EuBiO$_4$ (space group P2/c, No. 13), species: H2, start: crystal
functional: r2SCAN+rVV10
mass that the first step takes up as H2: 0.28 %

Zr6FeAl2 (space group P-62m)
functional: r2SCAN
mass that the first step takes up as H2: 0.43 %